Simulation summary

Q: What does detailed balance with unit sticking on r2SCAN+rVV10//rev-vdW-DF2 give for CH3CH2CH3 adsorbed on Ir(111) (remark: the same calculation in rev-vdW-DF2 missed its lab check on binding energies)?
A: The log10 of the desorption rate constant in s⁻¹ (200 °C) is 9.7, the log10 of the desorption rate constant in s⁻¹ (300 °C) is 10.6 and the log10 of the desorption rate constant in s⁻¹ (400 °C) is 11.2.

Q: What does detailed balance with unit sticking on rev-vdW-DF2 give for SiCl3F adsorbed on Si-terminated tetragonal WSi2(112) (remark: this method missed its lab check on binding energies)?
A: The log10 of the desorption rate constant in s⁻¹ (200 °C) is 12.5, the log10 of the desorption rate constant in s⁻¹ (300 °C) is 13.0 and the log10 of the desorption rate constant in s⁻¹ (400 °C) is 13.4.

Task: estimate the detailed balance with unit sticking on rev-vdW-DF2 result for SiHBr3 adsorbed on Si-terminated HfSi(210) (axes b < c < a) (remark: this method missed its lab check on binding energies; some starts fell apart, so it may be short-lived).
Answer: log10 of the desorption rate constant in s⁻¹ (200 °C) -4.7, log10 of the desorption rate constant in s⁻¹ (300 °C) -1.0 and log10 of the desorption rate constant in s⁻¹ (400 °C) 1.6

Task: estimate the detailed balance with unit sticking on r2SCAN+rVV10//rev-vdW-DF2 result for the MoO2Br/Mo(111) adsorption system (remark: the same calculation in rev-vdW-DF2 missed its lab check on binding energies).
Answer: log10 of the desorption rate constant in s⁻¹ (200 °C) -60.2, log10 of the desorption rate constant in s⁻¹ (300 °C) -46.4 and log10 of the desorption rate constant in s⁻¹ (400 °C) -36.7

Task: estimate the detailed balance with unit sticking on rev-vdW-DF2 result for adsorbed cyclo-CH2CH2CH2CH2CHCH on the (110) surface of tungsten (remark: this method missed its lab check on binding energies).
Answer: log10 of the desorption rate constant in s⁻¹ (200 °C) -2.4, log10 of the desorption rate constant in s⁻¹ (300 °C) 1.1 and log10 of the desorption rate constant in s⁻¹ (400 °C) 3.6

Q: What does detailed balance with unit sticking on rev-vdW-DF2 give for adsorbed HN(CH3)2 on the Si termination of C49-TiSi2(021) (indexed with a < c < b) (remark: this method missed its lab check on binding energies)?
A: The log10 of the desorption rate constant in s⁻¹ (200 °C) is 5.9, the log10 of the desorption rate constant in s⁻¹ (300 °C) is 7.8 and the log10 of the desorption rate constant in s⁻¹ (400 °C) is 9.0.

Q: What does detailed balance with unit sticking on rev-vdW-DF2 give for CH3CH2CH3(ads) on NbSi2(10-12) with Si termination (remark: this method missed its lab check on binding energies)?
A: The log10 of the desorption rate constant in s⁻¹ (200 °C) is 12.1, the log10 of the desorption rate constant in s⁻¹ (300 °C) is 12.5 and the log10 of the desorption rate constant in s⁻¹ (400 °C) is 12.8.

Task: estimate the detailed balance with unit sticking on rev-vdW-DF2 result for adsorbed CH3CH2CH2CH3 on Al/Ir-terminated IrAl(110) (remark: this method missed its lab check on binding energies).
Answer: log10 of the desorption rate constant in s⁻¹ (200 °C) 11.4, log10 of the desorption rate constant in s⁻¹ (300 °C) 12.1 and log10 of the desorption rate constant in s⁻¹ (400 °C) 12.5

Q: What does detailed balance with unit sticking on rev-vdW-DF2 give for the SiBr3CH3–MoSi2(110) adsorption system (tetragonal substrate, molybdenum/silicon surface termination) (remark: this method missed its lab check on binding energies)?
A: The log10 of the desorption rate constant in s⁻¹ (200 °C) is -6.6, the log10 of the desorption rate constant in s⁻¹ (300 °C) is -2.5 and the log10 of the desorption rate constant in s⁻¹ (400 °C) is 0.3.

Q: What does detailed balance with unit sticking on RPBE//rev-vdW-DF2 give for HCN adsorbate on the aluminum-terminated (001) face of θ-CuAl2 (remark: the same calculation in rev-vdW-DF2 missed its lab check on binding energies; the surface itself rearranges)?
A: The log10 of the desorption rate constant in s⁻¹ (200 °C) is 5.8, the log10 of the desorption rate constant in s⁻¹ (300 °C) is 7.8 and the log10 of the desorption rate constant in s⁻¹ (400 °C) is 9.2.

Task: estimate the detailed balance with unit sticking on r2SCAN+rVV10//rev-vdW-DF2 result for Al(acac)(CH3)2 adsorbed on Al/Sc-terminated Al3Sc(111) (acac: acetylacetonate) (remark: the same calculation in rev-vdW-DF2 missed its lab check on binding energies).
Answer: log10 of the desorption rate constant in s⁻¹ (200 °C) 3.2, log10 of the desorption rate constant in s⁻¹ (300 °C) 6.1 and log10 of the desorption rate constant in s⁻¹ (400 °C) 8.2

Task: estimate the detailed balance with unit sticking on optB88-vdW//rev-vdW-DF2 result for the Al(CH3)2Cl/Rh(111) adsorption system (remark: the same calculation in rev-vdW-DF2 missed its lab check on binding energies; some starts fell apart, so it may be short-lived).
Answer: log10 of the desorption rate constant in s⁻¹ (200 °C) -1.8, log10 of the desorption rate constant in s⁻¹ (300 °C) 1.6 and log10 of the desorption rate constant in s⁻¹ (400 °C) 4.0

Q: What does detailed balance with unit sticking on RPBE//rev-vdW-DF2 give for H2O adsorbed on Ru(10-15) (remark: the same calculation in rev-vdW-DF2 missed its lab check on binding energies)?
A: The log10 of the desorption rate constant in s⁻¹ (200 °C) is 11.2, the log10 of the desorption rate constant in s⁻¹ (300 °C) is 11.8 and the log10 of the desorption rate constant in s⁻¹ (400 °C) is 12.2.

Task: estimate the detailed balance with unit sticking on RPBE//rev-vdW-DF2 result for Al(C2H5)I2 adsorbed on Al-terminated Al3Ti(110) (remark: the same calculation in rev-vdW-DF2 missed its lab check on binding energies).
Answer: log10 of the desorption rate constant in s⁻¹ (200 °C) 8.4, log10 of the desorption rate constant in s⁻¹ (300 °C) 10.0 and log10 of the desorption rate constant in s⁻¹ (400 °C) 11.1

Task: estimate the detailed balance with unit sticking on rev-vdW-DF2 result for H2(ads) on CoSi2(111) with Si termination (remark: this method missed its lab check on binding energies).
Answer: log10 of the desorption rate constant in s⁻¹ (200 °C) 11.2, log10 of the desorption rate constant in s⁻¹ (300 °C) 11.2 and log10 of the desorption rate constant in s⁻¹ (400 °C) 11.1

Q: What does detailed balance with unit sticking on RPBE//rev-vdW-DF2 give for Rh(Me-amd)(CO)2 adsorbed on Al/Rh-terminated RhAl(110) (Me-amd: N,N'-dimethylacetamidinate) (remark: the same calculation in rev-vdW-DF2 missed its lab check on binding energies)?
A: The log10 of the desorption rate constant in s⁻¹ (200 °C) is 10.0, the log10 of the desorption rate constant in s⁻¹ (300 °C) is 11.7 and the log10 of the desorption rate constant in s⁻¹ (400 °C) is 12.9.